crystal; space group; theory; result; experimental value
BiPd₃Mg₄; #123; DFT (PBE); "density 7.04 g/cm3; formation energy ΔE_cp relative to the most competing phases 45 meV atom⁻¹; cohesive energy per atom 3.00 eV/atom; D(E_F) 0.30 per eV per atom"; -
rhombohedral BiAgSe₂; -; r²SCAN+D4; "density 8.05 g/cm3; formation energy ΔE_cp relative to the most competing phases -7 meV atom⁻¹"; BiAgSe2 (P-3m1): density 7.95 g/cm³ (300 K, X-ray density)
RbCr2F6; P4122; r²SCAN+U; "density 3.53 g/cm3; formation energy ΔE_cp relative to the most competing phases 26 meV atom⁻¹"; -
ThIrSi3; I4mm; r2SCAN meta-GGA; "density 9.54 g/cm3; formation energy ΔE_cp relative to the most competing phases -16 meV atom⁻¹; cohesive energy per atom 6.27 eV/atom; D(E_F) 0.35 per eV per atom"; -
AuCsCl₂; #123; r²SCAN+rVV10; "density 4.47 g/cm3; cohesive energy per atom 3.09 eV/atom"; -
rock-salt LuN; -; r2SCAN meta-GGA; "density 11.81 g/cm3; cohesive energy per atom 6.63 eV/atom"; density 11.52 g/cm³ (X-ray density)
Co2Si3; P-3m1; r2SCAN meta-GGA; "density 5.81 g/cm3; formation energy ΔE_cp relative to the most competing phases 60 meV atom⁻¹; cohesive energy per atom 5.06 eV/atom; D(E_F) 0.32 per eV per atom"; -
α-GeTe; #160; r²SCAN+rVV10; "density 6.12 g/cm3; cohesive energy per atom 3.33 eV/atom"; density 6.2 g/cm³, cohesive energy 589 kJ/mol, or 3.05 eV per atom (heats of formation)